Calculated properties

r²SCAN+rVV10 run on triclinic C18H14N4 in P-1 finished: electron effective mass me* at 28° to [110] = 2.5 m₀, electron effective mass me* at 26° to [1−10] = 9.2 m₀, electron effective mass me* at 10° to [01−1] = 15 m₀
DFT (r2SCAN) run on hexagonal BaMg6Au4 in P-6m2 finished: second-order elastic constant C11 = 87.7 GPa, second-order elastic constant C12 = 49.6 GPa, second-order elastic constant C13 = 48.6 GPa, second-order elastic constant C33 = 89.4 GPa, second-order elastic constant C44 = 27.6 GPa